Simulation summary

Formula  Method  Remark  Result
trigonal ZrTe₂(0001)/tetragonal RbAlF₄(001) junction  r2SCAN+rVV10  this method failed a lab check: work of separation  work of separation 0.142 J/m²
face-centered cubic Al(111)/wurtzite-stannite Cu₂HgSiS₄(010) junction  r2SCAN+rVV10  this method failed a lab check: work of separation  work of separation 0.666 J/m²
rhombohedral Pt₃Te₄(0001)/fcc Cu(111) junction  r2SCAN+rVV10  -  work of separation 1.48 J/m²; shortest distance across 2.50 Å; contact potential -0.231 eV
In(101) in contact with TaN-terminated Ta₂N(112̄1)  r2SCAN+rVV10  -  work of separation 2.32 J/m²; work of adhesion (at most twice the metal's surface energy) 1.03 J/m²; contact angle 0 degrees; spacing 2.29 Å
orthorhombic Pd₃B(010)/hexagonal Ru(0001) junction  r2SCAN+rVV10  -  work of separation 3.27 J/m²; shortest distance across 2.62 Å; contact potential -0.766 eV
Im-3m Li(100) on Fm-3m Rh2P(111), fit 4  r2SCAN+rVV10  -  work of separation 2.18 J/m²; shortest distance across 2.48 Å; contact potential -1.59 eV
hexagonal MoSe₂(0001)/hexagonal CdSe(0001)B junction, coincidence cell 2  r2SCAN+rVV10  -  work of separation 0.376 J/m²; shortest distance across 2.77 Å; interface dipole -0.405 eV
face-centered cubic Pt(100)/body-centered cubic Na(100) junction  r2SCAN+rVV10  -  work of separation 2.33 J/m²; shortest distance across 2.75 Å; contact potential 3.17 eV